Calculated properties

Compound & Case & Method & Remark & Result \\
\hline
bare Cu(100) slab & Cl atom (in Cl3Si; bonded to Si) of reacted SiCl4 (split into Cl3Si (on Cu) and Cl (on Cu)), θ = 0.99 nm⁻² & r2SCAN ΔSCF on r2SCAN+rVV10 geometries & its lab check passed, but had no case like this; other products may be lower & E$_{B}$(Cl 2p3/2) (E$_{F}$ = 0, calibrated to one experimental line) 199.28 eV \\
Nb in place of one Co atom in the top plane of the Co/Si-terminated CoSi2(110) surface & - & RPBE on rescaled rev-vdW-DF2 geometries & the same calculation in rev-vdW-DF2 missed its lab check on pure metals; reference state: metastable, as the impurity lies lower away from the site & energy of the impurity at this site relative to the same kind of site 3.8 Å deep (negative means more stable here) -1.04 eV \\
the reaction HCOOH* → HCO* + OH* on Ru(0001) precovered with 2.5 acac per nm² & 1.59 nm² cell, acac: acetylacetonate & harmonic transition-state theory on rev-vdW-DF2 & this method missed its lab check on clean surfaces' barriers & lg(k$_{fwd}$/s⁻¹) at 200 °C 12.1; lg(k$_{fwd}$/s⁻¹) at 300 °C 12.3; lg(k$_{fwd}$/s⁻¹) at 400 °C 12.5 \\
α-cristobalite SiO$_{2}$(101) surface with 4.9 single silanol groups per nm² & band of the antisymmetric deformation of CH3 bonded to Si (4 modes per cell) at the reacting site after the step O-H* + SiMe3(OEt) → O-SiMe2(OEt)* + CH4, supercell cross-section 1.6 nm² & r2SCAN+rVV10 & not checked against measurements; the product may have lower forms & IR intensity per cell from the dynamic dipole normal to the surface 6.2 km/mol \\